[r2SCAN+rVV10] CdZn4S5 (P3m1), (11-20) surface: semilocal electron affinity = 4.00 eV, semilocal ionisation energy = 5.94 eV
[r2SCAN meta-GGA] NiPdGe (Pnma), (210) surface, no spin: work function = 4.9 eV
[r2SCAN+rVV10, against HSE06's band edges] In2TeS5 (P1), interstitial Cu: defect's donor level, below the conduction-band bottom = 1.07 eV, defect's acceptor level, above the valence-band top = 1.53 eV, defect's deepest level, from the nearer band edge = 1.07 eV
[r2SCAN meta-GGA] rhombohedral Mg3Ag4Ga (#166): shear modulus = 27 GPa, Young's modulus = 72 GPa
[the study of doping limits (r2SCAN, against HSE06's band edges)] Cu3VSe4 (P-43m): n-type doping limit below the conduction-band bottom = 0.07 eV, p-type doping limit above the valence-band top = -0.66 eV, higher doping limit = 0.07 eV
[r2SCAN meta-GGA] tetragonal Cu16ZnFe7Sn8Se32 (#121): net magnetic moment = 0.0 μB per atom
[r2SCAN meta-GGA] tetragonal SrMg4Sn2 (#136), (211) surface: surface energy = 0.7 J/m²
[HSE06 hybrid DFT] monoclinic Sr2(O2)F2 (#12): computed least direct gap = 5.31 eV, computed band gap with spin-orbit coupling = 5.01 eV
[r2SCAN meta-GGA] tetragonal Ni6InTe2 (#107), (001) surface (remark: on the NiTe side of (001), next to Ni): barrier to splitting adsorbed H2 in r2SCAN = 1.72 eV, barrier to splitting gaseous H2 in r2SCAN = 1.594 eV, energy of H2's fragments side by side in r2SCAN = 0.26 eV, transition-state energy for splitting H2 in r2SCAN = 1.59 eV
[r2SCAN meta-GGA] hexagonal Nb2VAlB8 (#191): density = 5.57 g/cm³, energy above competing phases = 33 meV/atom, cohesive energy = 6.45 eV/atom, states at Fermi level = 0.29 per eV per atom
[DFT (PBEsol)] rhombohedral Zr3O2 (#167): shear modulus = 109 GPa, Young's modulus = 275 GPa
[r2SCAN meta-GGA] Sc16Co24Ir7Ag (C2/m): formation energy = -0.4 eV per atom